Computed values

RPBE//rev-vdW-DF2 run on H elimination from cyclo[CH2CH2CH2CHCH]* to cyclo[CH2CH2CHCHCH]* + H* on HfSi(210) with Si termination (axes b < c < a) (remark: not checked against measurements) finished: reaction energy (each species adsorbed separately) = 0.85 eV
PBE0-D3(BJ) on r²SCAN+rVV10 geometries run on GeS2 in the amorphous state, reaction Ge-S + HBr → Ge-Br + H-S of one molecule with one Ge-S bond, minimum from a search over such bonds (remark: the same calculation in r2SCAN+rVV10 missed its lab check on reaction energies; a learned potential made the glass; the attacked bond doesn't fully break) finished: reaction energy (from the free gas and the empty glass, negative if favourable) = -1.17 eV
r²SCAN+rVV10 run on Ru(10-10) with 1.1×10¹⁴ F/cm² on its terrace, etch step *RuF4 + *F → RuF5(g) (the Ru is an adatom, and takes F from the terrace), surface area of 0.92 nm² per cell (remark: not checked against measurements; its electronic state is in doubt; other bonds change too; r2SCAN+rVV10's magnetism here may be an artefact) finished: reaction energy (to the adsorbed products, before desorption) = 0.02 eV
RPBE//rev-vdW-DF2 run on Ir(CH2CH)(C2H4)* → Ir(C2H4)* + CH2CH* on Ir(100) (remark: this method puts whole depositions too far uphill) finished: reaction energy (each species adsorbed separately) = -0.16 eV
ωB97M-V//r²SCAN+rVV10 run on bare InP(110), etch step (*Br)(*P)InBr2 → the surface without it + InBr3(g) (InBr3 leaving; once the site has reacted with 3 Br2), 1.47 nm² cell (remark: not checked against measurements; it's only for a move to another site) finished: reaction energy (to the adsorbed products, before desorption) = -0.50 eV
RPBE//rev-vdW-DF2 run on step CH3CH* → CH3* + CH* on the (001) surface of η2-CuAl (b < c < a) with Al/Cu termination (remark: not checked against measurements) finished: reaction energy (each species adsorbed separately) = 0.00 eV
rev-vdW-DF2 run on CHCHCHCHCHO* dissociation to CHCHCHCHCO* + H* at the (111) surface of platinum (remark: not checked against measurements) finished: reaction energy (each species adsorbed separately) = -0.53 eV
rev-vdW-DF2 on r²SCAN+rVV10 geometries run on amorphous hydrogenated silicon carbonitride (a-SiCN:H) containing 21 at.% hydrogen (Si46N32C26H28 model), reaction Si-H + H2 → Si-H + H2 of one molecule with one Si-H bond, 3-bond average, typical sites (remark: the same calculation in r2SCAN+rVV10 missed its lab check on reaction energies; the glass is a bond-switching model; this glass's gap and easiest reactions may be those of defects; an exchange, so it measures only a rearrangement of the glass) finished: reaction energy (from the free gas and the empty glass, with the by-product removed to the gas, negative if favourable) = 0.00 eV
r²SCAN+rVV10//rev-vdW-DF2 run on the reaction N2H4* → 2 NH2* on Mo(321) precovered with 3.6 N(CH3)2 per nm², 1.11 nm² cell (remark: not checked against measurements) finished: reaction energy (each species adsorbed separately) = -3.51 eV
rev-vdW-DF2 run on reaction AlH2(dmap)* → AlH(dmap)* + H* on Al-terminated NiAl(100), dmap: 1-dimethylamino-2-propoxide (remark: this method puts whole depositions too far uphill) finished: reaction energy (each species adsorbed separately) = 0.15 eV
optB88-vdW//rev-vdW-DF2 run on reaction Rh(acac)3* → Rh(CH3C(O)CC(CH3)O)(acac)2* + H* on Al/Rh-terminated RhAl(110), acac: acetylacetonate (remark: this method puts whole depositions too far uphill; the surface itself rearranges; close to its periodic image, so may depend on the cell's size) finished: reaction energy (each species adsorbed separately) = -2.11 eV
optB88-vdW//rev-vdW-DF2 run on elementary step Si3H8* → SiH3SiH2SiH2* + H* on the Cl-precovered (8.9 per nm²) Si-terminated IrSi(011) surface, axes b < a < c, in-plane cell area 1.57 nm² (remark: not checked against measurements) finished: reaction energy (each species adsorbed separately) = -0.91 eV
r²SCAN+rVV10 run on NH2/NH-terminated β-Si3N4(0001) (6.0 and 6.0 nm⁻², respectively), etch step (*N)2SiF2 + HF(g) → (*N)SiF3 + *NH (HF breaking the Si-N back bond; once the site has reacted with 1 HF; the site also has a dative bond to *NH2), surface area of 1.50 nm² per cell (remark: not checked against measurements; other bonds change too) finished: reaction energy (from the separated reactants to the product, at the best site found) = -1.63 eV
r²SCAN+rVV10//rev-vdW-DF2 run on CH3CH2I(a) → C2H5(a) + I(a) on the Rh(111) surface with a preadsorbed chlorine density of 6.0 atoms/nm², in-plane cell area 1.01 nm² (remark: not checked against measurements; the slab's lower magnetic state isn't used) finished: reaction energy (each species adsorbed separately) = -0.84 eV
RPBE//rev-vdW-DF2 run on dissociation of adsorbed Zr(CH3CH(CH2)CH3)I3 into adsorbed ZrI3 and adsorbed CH3CH(CH2)CH3 on Al-terminated D023-ZrAl3(110) (remark: this method puts whole depositions too far uphill) finished: reaction energy (each species adsorbed separately) = -0.25 eV
RPBE//r²SCAN+rVV10 run on F-terminated α-Al2O3(0001) (15.3 F/nm²), ligand transfer F* + AlCl2(CH3) → Cl* + AlFCl(CH3), which hands Cl to a top Al atom (originally bonded to 3 O and 3 F), surface area of 1.37 nm² per cell (remark: not checked against measurements; a surface atom is also pulled from its site) finished: reaction energy (from the separated reactants to the adsorbed products, before desorption) = 1.02 eV